DFT results

crystal & space group & functional & result \\
\hline
MnScGaS4 & Pnma, orthorhombic & HSE06 hybrid DFT & calculated E_gap 2.26 eV \\
U2Ir3Ga & P63/mmc & r2SCAN meta-GGA & compression modulus 199 GPa \\